First-principles data

Within DD-PBE0 on HSE06 geometries, the (B_Al + Sc_Al) complex in AlN (aluminium nitride) (charge +1, spin 1/2, about Cs symmetry, nucleus: Sc with 4 N at 2.03 to 2.12 Å, part of the defect, 3.01 Å from the atom with the most spin) (remark: not checked against measurements) is found to have a nuclear quadrupole coupling constant of ⁴⁵Sc of -11.6 MHz.